Q: What does DFT (PBEsol) give for the band of the antisymmetric N-H stretch of hydrogen-bonded NH2 bonded to Si (one mode per cell) at the reacting site after the step N-H* + Si(nPr)(OMe)3 → N-Si(nPr)(OMe)2* + MeOH on β-phase Si₃N₄ (0001) surface with areal densities of 6.0 NH₂/nm² and 6.0 NH/nm² (1.5 nm² per periodic cell) (remark: the product may have lower forms)?
A: The average interatomic distance in the bonds that stretch is 1.024 Å.

Task: estimate the rev-vdW-DF2 result for the band of the symmetric Rh-C stretch of CH bonded to two C and Rh (mixed with the skeletal bend at CH bonded to two C and Rh; 2 modes per cell) at the reacting site before the step C5H5* + H* → CpH (earlier: CpH dissociates at a bond to H) on bare Rh(111) (1.0 nm² cell).
Answer: average interatomic distance in the bonds that stretch 2.194 Å

Task: estimate the r2SCAN+rVV10 result for the band of the O-H stretch of OH bonded to Si (one mode per cell) at the reacting site before the step (O)2Hf(NEtMe)2* + H2O → (O)2Hf(NEtMe)(OH)* + HNEtMe (earlier: Hf(NEtMe)4 binds at O-H and loses NEtMe as HNEtMe, then the grafted group loses NEtMe as HNEtMe to another O-H) on amorphous SiO₂ with 4.1 OH/nm² (1.5 nm² per periodic cell) (remark: one small patch, and a learned potential made the glass).
Answer: average interatomic distance in the bonds that stretch 0.961 Å and Cartesian interatomic force constant along the bond 50.1 eV/Å²

Q: What does r2SCAN+rVV10 give for the band of the antisymmetric Si-C stretch of C bonded to B and three Si (one mode per cell) at the reacting site after the step BH3(g) → BH2* + H* (at the two atoms of one dimer (bare Si and bare C)) on clean Si(001)-(2×1) surface (2.4 nm² per periodic cell) (remark: the product may have lower forms)?
A: The average interatomic distance in the bonds that stretch is 2.015 Å and the Cartesian interatomic force constant along the bond is 4.6 eV/Å².

Task: estimate the rev-vdW-DF2 result for the band of the C-H stretch of CH bonded to two C, Ir and Pt (mixed with the symmetric C-H stretch of CH3 bonded to Pt; one mode per cell) at the reacting site after the step Pt(MeCp)Me3 → C9H15Pt* + H* (Pt(MeCp)Me3 dissociates at a C-H bond of the ring's methyl) on Ir(111), with a quarter layer of O in fcc hollows (2×2) (1.0 nm² per periodic cell) (remark: the product may have lower forms).
Answer: average interatomic distance in the bonds that stretch 1.107 Å

Q: What does rev-vdW-DF2 give for the band of the C-H stretch of CH3 bonded to Si (the lower in wavenumber of 2 such; one mode per cell) at the reacting site after the step SiMe3* → SiMe2* + Me* (earlier: SiMe3(NMe2) dissociates at its bond to NMe2) on bare (0001)-oriented Ru (1.0 nm² per periodic cell) (remark: the product may have lower forms)?
A: The average interatomic distance in the bonds that stretch is 1.126 Å.

Task: estimate the DFT (PBEsol) result for the band of the antisymmetric Si-C stretch of CH3 bonded to Si (mixed with the rock of CH3 bonded to Si; one mode per cell) at the reacting site after the step O-H* + SiMe3(NMe2) → O-SiMe3* + HNMe2 on hydroxylated (11̄02) surface of α-Al₂O₃ at OH coverages of 4.1 nm⁻² (terminal) and 4.1 nm⁻² (bridging) (1.2 nm² per periodic cell) (remark: the product may have lower forms).
Answer: average interatomic distance in the bonds that stretch 1.872 Å

Task: estimate the rev-vdW-DF2 result for the band of the O-H stretch of hydrogen-bonded OH bonded to Ga and In (one mode per cell) at the reacting site after the step O-H* + TiCl4 → O-TiCl3* + HCl on amorphous InGaZnO₄ with 6.9 OH/nm² (1.2 nm² per periodic cell) (remark: one small patch, and a learned potential made the glass; the product may have lower forms).
Answer: average interatomic distance in the bonds that stretch 0.985 Å

Task: estimate the rev-vdW-DF2 result for the band of the antisymmetric N-C stretch of CH3 bonded to N (mixed with the rock of CH3 bonded to N; the lower in wavenumber of 2 such; 3 modes per cell) at the reacting site after the step Hf(NMe2)4 → Hf(NMe2)3* + NMe2* on bare (101̄0) facet of GaN (1.0 nm² per periodic cell) (remark: the product may have lower forms).
Answer: average interatomic distance in the bonds that stretch 1.476 Å

Task: estimate the rev-vdW-DF2 result for the band of the S-H stretch of SH bonded to Ge and Hf (one mode per cell) at the reacting site after the step S-H* + HfCl4 → S-HfCl3* + HCl on Ge(100)-2×1 saturated with one SH and one H per dimer (SH groups aligned on one side of the row) (1.3 nm² per periodic cell) (remark: the product may have lower forms).
Answer: average interatomic distance in the bonds that stretch 1.361 Å

Task: estimate the rev-vdW-DF2 result for the band of the O-H stretch of OH bonded to Hf (one mode per cell) at the reacting site before the step O-H* + AlMe3 → O-AlMe2* + CH4 on hydroxylated monoclinic HfO₂(1̄11) with terminal and bridging OH densities of 2.3 and 2.3 nm⁻² respectively (1.3 nm² per periodic cell).
Answer: average interatomic distance in the bonds that stretch 0.972 Å

Q: What does rev-vdW-DF2 give for the band of the C-H stretch of CH2 bonded to two Mo and O (the lower in wavenumber of 2 such; one mode per cell) at the reacting site after the step OMe* → H2C=O* + H* (earlier: OMe is adsorbed alone) on bare (110)-oriented Mo (1.1 nm² per periodic cell) (remark: the product may have lower forms)?
A: The average interatomic distance in the bonds that stretch is 1.154 Å.